First-principles data

HSE06-D3//r2SCAN+rVV10 predicts that GaMe adsorbed on hydroxylated α-Al2O3(0001), with 15.3 bridging OH per nm² (coverage 0.73 per nm², intact) (remark: not checked against measurements) has an E_ad (negative values indicate attraction to the surface) of -0.97 eV.
CCSD(T)//ωB97X-D3(BJ) gives gaseous SiF2(NMe2) (name: (dimethylamido)difluorosilicon) (remark: not checked against measurements) a vertical ionization energy of 8.13 eV, an adiabatic ionization energy of 7.05 eV, a vertical electron affinity (VEA) of 0.90 eV, an adiabatic electron affinity EA_ad of 1.77 eV and a vertical detachment energy (VDE) of the anion of 2.69 eV.